First-principles data

1. NbCu₂ [Immm], at the lattice parameters of NbNi₂: DFT (r2SCAN) lowest zone-center optical phonon frequency (negative if imaginary) 167.3 cm⁻¹
2. zircon-type hafnium silicate, (001) in-plane biaxial strain of +3%, no out-of-plane cell relaxation: DSH theoretical direct gap Eg,dir 8.636 eV
3. K₃H₃Br₂ClI₃ [P1]: TASK theoretical energy band gap 5.74 eV
4. YCu₃Ga₂ [Cmmm]: PET-MAD-S 1.6 (machine-learned potential) cell volume per atom 15.4 Å³ per atom
5. ZrRuPdGa [F4̄3m]: hybrid DFT (HSE06) (remark: doubtful: the cell is unstable against strain in DFT) C11 126.9 GPa, C12 214.6 GPa, C44 76.75 GPa
6. monoclinic silver carbonate, under 10 GPa: hybrid DFT (HSE06) (remark: without LO-TO splitting) top zone-centre optical mode 1621 cm⁻¹
7. PbGe2Si5 [P3m1]: DFT (PBEsol) C33 126.0 GPa, C44 28.91 GPa, VRH Poisson's ratio 0.309, polycrystalline longitudinal elastic wave velocity vl 5.025 km/s, shear sound speed (polycrystalline) 2.643 km/s, elastic Debye temperature θD 311.1 K
8. Al2CO [R-3m], +0.75% biaxial strain in the (10-10) plane: DFT (r2SCAN) relative change in the (101̄0) interplanar spacing -0.366 %